Calculated properties

formula; system; functional; remark; A_iso(¹³⁹La) [MHz]; anisotropic ¹³⁹La hyperfine coupling constant b (A∥ = a + 2b) [MHz]
A-La2O3; Ge_La-V_La complex, charge -1, spin 1/2, about C1 symmetry, nucleus: La with 7 O at 2.28 to 2.88 Å, 2.88 Å from the atom with the most spin; r2SCAN on HSE06 geometries; "this charge is never the stable one; the isotropic part lacks core polarization"; -14.7; 0.41